DFT results

formula & space group & method & result \\
\hline
Ag8AuF6 & P-3 & r2SCAN meta-GGA & interband ε2 (3 eV) 2.9; interband ε2 (5 eV) 3.3 \\
Y$_4$SiSe$_3$ & Pm-3m, No. 221 & r2SCAN meta-GGA & interband ε2 (3 eV) 6.5; interband ε2 (5 eV) 6.9 \\
Ru$_2$ZnGe & Fm-3m, No. 225 & r2SCAN meta-GGA & interband ε2 (0.5 eV) 47; interband ε2 (0.75 eV) 21; interband ε2 (1 eV) 8.5; interband ε2 (1.25 eV) 3.7; interband ε2 (1.5 eV) 2.8; interband ε2 (2 eV) 5.3 \\
Mg$_6$Pd$_2$Au & P-3m1, No. 164 & r2SCAN meta-GGA & interband ε2 (3 eV) 6.8; interband ε2 (5 eV) 2.9 \\
Ba$_2$SrZn$_6$ & P6/mmm, No. 191 & r2SCAN meta-GGA & interband ε2 (3 eV) 5.0; interband ε2 (5 eV) 3.7 \\
YSc$_2$Zn$_2$ & Cmcm, No. 63 & r2SCAN meta-GGA & interband ε2 (0.5 eV) 48; interband ε2 (0.75 eV) 30; interband ε2 (1 eV) 20; interband ε2 (1.25 eV) 20; interband ε2 (1.5 eV) 19; interband ε2 (2 eV) 17 \\
Y$_6$PTe$_5$ & C2/m, No. 12 & r²SCAN+rVV10 & interband ε2 (3 eV) 3.2; interband ε2 (5 eV) 10 \\
La2AlSi2 & P4/mbm & r2SCAN meta-GGA & interband ε2 (0.5 eV) 27; interband ε2 (0.75 eV) 24; interband ε2 (1 eV) 21; interband ε2 (1.25 eV) 22; interband ε2 (1.5 eV) 29; interband ε2 (2 eV) 27 \\
La$_2$PtZn$_4$Ga$_3$ & P-4m2, No. 115 & r2SCAN meta-GGA & interband ε2 (0.5 eV) 79; interband ε2 (0.75 eV) 46; interband ε2 (1 eV) 32; interband ε2 (1.25 eV) 28; interband ε2 (1.5 eV) 25; interband ε2 (2 eV) 22 \\
Sc$_2$Cu & Pnma, No. 62 & r2SCAN meta-GGA & interband ε2 (0.5 eV) 50; interband ε2 (0.75 eV) 35; interband ε2 (1 eV) 34; interband ε2 (1.25 eV) 25; interband ε2 (1.5 eV) 25; interband ε2 (2 eV) 15 \\
Ni$_8$ZnP$_2$ & P-1, No. 2 & r2SCAN meta-GGA & interband ε2 (3 eV) 11; interband ε2 (5 eV) 7.1 \\
La4SiPSe2 & P2/m & r²SCAN+rVV10 & interband ε2 (0.5 eV) 1.3; interband ε2 (0.75 eV) 1.1; interband ε2 (1 eV) 2.8; interband ε2 (1.25 eV) 6.7; interband ε2 (1.5 eV) 7.1; interband ε2 (2 eV) 5.2 \\
V$_2$RuN & R3m, No. 160 & r2SCAN meta-GGA & interband ε2 (3 eV) 24; interband ε2 (5 eV) 8.5 \\
Y3GaC & Imma & r2SCAN meta-GGA & interband ε2 (3 eV) 16; interband ε2 (5 eV) 7.0 \\
Pd$_3$PtSe$_8$ & R-3m, No. 166 & r²SCAN+rVV10 & interband ε2 (0.5 eV) 5.7; interband ε2 (0.75 eV) 6.5; interband ε2 (1 eV) 14; interband ε2 (1.25 eV) 24; interband ε2 (1.5 eV) 24; interband ε2 (2 eV) 23 \\
BaSr$_2$As$_6$ & Cmmm, No. 65 & r²SCAN+rVV10 & interband ε2 (3 eV) 6.9; interband ε2 (5 eV) 8.2 \\